Calculated properties

transition-state theory on optB88-vdW//r2SCAN+rVV10 run on methylated amorphous SiO2 (a model of SiOCH), with 2.8 Si-CH3 and 1.4 OH per nm², reaction pyrrole → NC4H4* + H* (by N-H scission, opening one of the surface's Si-O bonds), 1.45 nm² cell, gas at 10 Pa (remark: r2SCAN+rVV10 missed its lab check on sticking probabilities; one patch of a glass that a learned potential made; the product can fall back, so it assumes a further step that takes 1 s; the slab may have a lower form; with estimated vibrations) finished: log10 of the net rate per site in s⁻¹ at 150 °C, ignoring competing reactions = -25.1, log10 of the net rate per site in s⁻¹ at 250 °C, ignoring competing reactions = -22.8, log10 of the net rate per site in s⁻¹ at 350 °C, ignoring competing reactions = -21.3, log10 of the net rate per site in s⁻¹ at 450 °C, ignoring competing reactions = -20.2
transition-state theory on HSE06-D3(BJ)//r2SCAN+rVV10 run on amorphous Si₃N₄, surface groups: 4.3 NH₂/nm² + 4.3 NH/nm², reaction [C4H10O3Si]H* + RuO4 → [C4H10O3Si]ORuO2(OH)* at a full inhibitor layer of butyltrihydroxysilane (bound by Si(nBu)(OH)3 + NH2* → SiC4H11O3* + NH3; 3.4 per nm²), in-plane cell area 1.16 nm², pressure of the gas 10 Pa (remark: not checked against measurements; its edge-sharing tetrahedra may be unusually reactive; its electronic state is in doubt; one patch of a glass that a learned potential made; the slab has a lower form; with estimated vibrations) finished: log10 of the net rate per site in s⁻¹ at 150 °C, ignoring competing reactions = -3.7, log10 of the net rate per site in s⁻¹ at 250 °C, ignoring competing reactions = -2.9, log10 of the net rate per site in s⁻¹ at 350 °C, ignoring competing reactions = -2.3
transition-state theory on rev-vdW-DF2//r2SCAN+rVV10 run on a-Al₂O₃ with a surface OH coverage of 7.2 per nm², reaction O-H* + AlMe2(OiPr) → O-AlMe(OiPr)* + CH4 (AlMe2(OiPr) = isopropoxodimethylaluminium), in-plane cell area 1.11 nm², pressure of the gas 10 Pa (remark: this method missed its lab check on sticking probabilities; includes a surface proton's move; one patch of a glass that a learned potential made; the slab has a lower form; with estimated vibrations) finished: log10 of the net rate per site in s⁻¹ at 150 °C, ignoring competing reactions = 4.3, log10 of the net rate per site in s⁻¹ at 250 °C, ignoring competing reactions = 4.3, log10 of the net rate per site in s⁻¹ at 350 °C, ignoring competing reactions = 4.3, log10 of the net rate per site in s⁻¹ at 450 °C, ignoring competing reactions = 4.3
transition-state theory on optB88-vdW//r2SCAN+rVV10 run on bare Ru(0001) slab, reaction MoO2Cl2 → MoOCl2* + O* at a full inhibitor layer of bis(dimethylamino)dimethylsilane (bound by SiMe2(NMe2)2 → SiC6H17N2* + ½ H2; 1.9 per nm²), in-plane cell area 1.57 nm², pressure of the gas 10 Pa (remark: not checked against measurements; from a constrained structure, not a true saddle; the adsorbed precursor is ionized, so this holds only at about one per cell; the inhibitors move aside, over an unknown barrier; the product can fall back, so it assumes a further step that takes 1 s; the rate leaves out the wait in a deeper state, so may be far too fast; the top may be a constrained point on the way into the layer; with estimated vibrations) finished: log10 of the net rate per site in s⁻¹ at 250 °C, ignoring competing reactions = 3.9, log10 of the net rate per site in s⁻¹ at 400 °C, ignoring competing reactions = 0.2, log10 of the net rate per site in s⁻¹ at 550 °C, ignoring competing reactions = -2.2
transition-state theory on optB88-vdW//r2SCAN+rVV10 run on bare W(110) slab, reaction MoOCl4 → MoOCl3* + Cl* at a full inhibitor layer of 3-hexyne (bound by hexyne → C6H9* + ½ H2; 3.4 per nm²), less one molecule per cell,, in-plane cell area 1.48 nm², pressure of the gas 10 Pa (remark: not checked against measurements; from a constrained structure, not a true saddle; its electronic state is in doubt; with estimated vibrations) finished: log10 of the net rate per site in s⁻¹ at 250 °C, ignoring competing reactions = 4.2, log10 of the net rate per site in s⁻¹ at 400 °C, ignoring competing reactions = 4.1, log10 of the net rate per site in s⁻¹ at 550 °C, ignoring competing reactions = 4.1
transition-state theory on HSE06-D3(BJ)//r2SCAN+rVV10 run on a-HfO₂ with a surface OH coverage of 6.7 per nm², reaction O-[C3H9Si]* + Hf(OtBu)4 → O-Hf(OtBu)3* + [C3H9Si]OtBu (Hf(OtBu)4 = tetrakis(tert-butoxo)hafnium) at a full inhibitor layer of (dimethylamino)trimethylsilane (bound by SiMe3(NMe2) + H* → SiC3H9* + C2H7N; 2.5 per nm²), less one molecule per cell,, in-plane cell area 1.19 nm², pressure of the gas 10 Pa (remark: not checked against measurements; an unconfirmed saddle; crowded by its periodic images; one patch of a glass that a learned potential made; the separated products may be too high; with estimated vibrations) finished: log10 of the net rate per site in s⁻¹ at 150 °C, ignoring competing reactions = -17.0, log10 of the net rate per site in s⁻¹ at 250 °C, ignoring competing reactions = -15.3, log10 of the net rate per site in s⁻¹ at 350 °C, ignoring competing reactions = -14.1
transition-state theory on rev-vdW-DF2//r2SCAN+rVV10 run on bare Cu(111) slab, reaction Hf(NMe2)4 → Hf(NMe2)3* + NMe2* (Hf(NMe2)4 = tetrakis(dimethylamido)hafnium) at a full inhibitor layer of pyrrole (bound by pyrrole → C4H4N* + ½ H2; 4.0 per nm²), less one molecule per cell,, in-plane cell area 1.48 nm², pressure of the gas 10 Pa (remark: not checked against measurements; from a constrained structure, not a true saddle; the inhibitors move aside, over an unknown barrier; the product can fall back, so it assumes a further step that takes 1 s; with estimated vibrations) finished: log10 of the net rate per site in s⁻¹ at 150 °C, ignoring competing reactions = -6.0, log10 of the net rate per site in s⁻¹ at 250 °C, ignoring competing reactions = -8.4, log10 of the net rate per site in s⁻¹ at 350 °C, ignoring competing reactions = -10.0
transition-state theory on optB88-vdW//r2SCAN+rVV10 run on clean (100) surface of TiN, reaction AlMe2(OiPr) → AlMe(OiPr)* + Me* (AlMe2(OiPr) = isopropoxodimethylaluminium), in-plane cell area 1.16 nm², pressure of the gas 10 Pa (remark: r2SCAN+rVV10 missed its lab check on sticking probabilities; the product can fall back, so it assumes a further step that takes 1 s; with estimated vibrations) finished: log10 of the net rate per site in s⁻¹ at 150 °C, ignoring competing reactions = -15.9, log10 of the net rate per site in s⁻¹ at 250 °C, ignoring competing reactions = -13.0, log10 of the net rate per site in s⁻¹ at 350 °C, ignoring competing reactions = -11.0, log10 of the net rate per site in s⁻¹ at 450 °C, ignoring competing reactions = -9.6